Crystal; Symmetry; Theory; Remark; Formation energy [eV/atom]
SSe₃Te₄W₄; Cm; rVV10; -; -0.2
La₆O₄PbSn; Cmmm; MS-B86bl; doubtful: it includes the strain energy of another functional's geometry; -2.2